Simulation summary

According to rev-vdW-DF2, the band of the bend of OH bonded to Hf and Si (one mode per cell) at the reacting site before the step O-HfCl3* + HCOOH → O-HfCl2(O2CH)* + HCl (earlier: HfCl4 binds at O-H and loses Cl as HCl) on α-cristobalite SiO2(101) with 4.9 single silanols per nm² (1.6 nm² cell) (remark: not checked against measurements) has a per-cell infrared absorption intensity for light polarized normal to the surface of 110 km/mol.